DFT results

With r²SCAN ΔSCF, we obtain for a carbon atom occupying an oxygen lattice site complexed with a gallium interstitial ($\mathrm{C_{O}}$–$\mathrm{Ga_{i}}$) in beta-Ga$_2$O$_3$ (charge +1, on the Ga site with 4 O at 1.84 to 1.87 Å and the O site with 3 Ga at 1.84 to 1.94 Å, atom: O with 4 Ga at 1.90 to 2.05 Å, 2.0 Å from the defect) (remark: such values missed their lab check) a core-level O 1s binding-energy shift (relative to the same site in the perfect crystal) of 0.84 eV, a core-level O 1s binding-energy shift (relative to the mean over O's sites in the perfect crystal) of 0.62 eV, an initial-state part of the O 1s shift (relative to the same site in the perfect crystal) of 1.03 eV and a final-state (screening) part of the O 1s shift (relative to the same site in the perfect crystal) of -0.19 eV. Calculations on a short-circuited metal-ferroelectric-metal capacitor of P4mm PbTiO$_3$(001) with RuO$_2$-terminated SrRuO$_3$(001) as the metal (17 cation planes thick, ending in PbO, cubic perovskite SrRuO3 strained to fit the film, abrupt single-domain model, with Sr in place of all the outermost cations at its top interface, polarized away from the top interface) with PBEsol with a finer k-mesh on r²SCAN+rVV10 geometries (remark: the same calculation in HSE06 missed its lab check; sensitive to spin; a band edge is near the Fermi level in r2SCAN+rVV10, so carriers may spill into the film) yield an electron barrier (interface that the polarization points away from) of 1.30 eV, an electron barrier (interface that the polarization points toward) of 0.01 eV, a hole barrier (interface that the polarization points away from) of 0.30 eV and a hole barrier (interface that the polarization points toward) of 1.59 eV. With r²SCAN+rVV10 on r²SCAN geometries, we obtain for the recoil ejection of H from the surface of Si(100)-(2×1), with one H on each dimer atom, then modified (added HCl: 0.8 per nm²) (kick along the outward normal to the H atom, which has 1 H-Si bond to the surface and lies 0.49 Å below the highest atom, 1.18 nm² cell at 0 K) (remark: the same calculation in r2SCAN missed its lab check on differences between elements' cohesive energies) a frozen-atom removal energy (to take neutral H far away with every atom frozen) of 3.52 eV. With DFT-PBEsol, we obtain for rutile TiO$_2$ with 1 Ti replaced by Ga and 1 by Sb in a supercell of 8 formula units (lowest arrangement found, stress-free, space group Imm2, the ideal rutile cell's axes a ≤ b) (remark: not checked against measurements; the cell is polar, so this may be a frozen ferroelectric's response; undoped rutile TiO2 comes out much too soft; includes local shifts around the defects) an ionic polarization from formal charges of 7.5 μC/cm².